Calculated properties

Within PET-OMAD-S (machine-learned potential), the (010) surface of Si2GeSn [Fmm2] (19.4 Å film, hydrogen-capped) is found to have a surface energy relative to the bulk and H2 molecules of 0.248 J/m².
Within vdW-DF-cx, a substitutional Mg impurity at the Co site (Mg_{Co}) in Heusler NbCo2Al (25% Mg substitution) is found to have a density of states within about 0.4 eV of the Fermi level of 0.679 states/eV per atom, a spin polarisation near the Fermi level of -16.29 %, a net spin moment of the cell of 1.634 μB and a largest spin moment on one atom of 0.930 μB.
GeSb2Te4 [R3m] was studied in HSE (remark: doubtful), where its theoretical widest gap near the Fermi level equals 0.579 eV and its theoretical gap between filled and empty levels equals 0.579 eV.
the (1 1 0) La2PdIn2 surface [C2/m] (11.2 Å slab) was studied in r²SCAN, where its mean distance to the nearest neighbour equals 2.818 Å, its distance between the film's outermost nuclei equals 10.32 Å and its shortest distance between two atoms equals 2.692 Å.
Within HISS, a (11-20) surface slab of CaPtAl2 (thickness: approx. 9 Å, indexing: ordered cell, substitution: Mg for outermost Al) is found to have a work function of 3.57 eV.
Within GGA-PBEsol, the (1 0 1) Sr5AgZn4 surface [P4/mmm] (11.2 Å slab) is found to have a mean distance to the nearest neighbour of 3.126 Å, a distance between the film's outermost nuclei of 10.50 Å and a shortest distance between two atoms of 2.619 Å.
Within DFT-LDA, a neutral missing Ag atom (v_{Ag}) in LaAgSeTe [R-3m] (32-site supercell, all Δμ = 0 relative to the elemental phases) (remark: doubtful: it includes the strain energy of another functional's geometry) is found to have a formation energy of 0.54 eV.
Within r²SCAN, CoPt3 [R-3m] is found to have a density of states within about 0.2 eV of the Fermi level of 0.949 states/eV per atom, a mean Fermi velocity of 4.556 10⁵ m/s, a spin polarisation near the Fermi level of -30.61 % and a largest spin moment on one atom of 2.203 μB. As measured, CoPt3 (Cu3Au type, Pm-3m) has an ordered moment of 1.64 μB (for Co, atomically ordered).
the (1 0 1) PrCo2B2 surface [I4/mmm] (9.9 Å slab) was studied in GGA-PBEsol, where its work function equals 4.76 eV.
Within GW (G₀W₀@r2SCAN), a sheet of InSiTeS2 is found to have a theoretical band gap of 3.06 eV.
Within r²SCAN, a neutral missing P atom (v_{P}) in TaNi4P2 [P4_2/mnm] (calculated in a cell of 28 atoms) is found to have a mean outward shift of the defect site's first shell of neighbours of -0.122 Å and a largest shift of a host atom of 0.354 Å.
A neutral Cl vacancy in Cs2LiTlCl6 [Fm-3m] (30-atom cell) was studied in HSE (remark: doubtful), where its net spin moment of the cell equals 0.998 μB.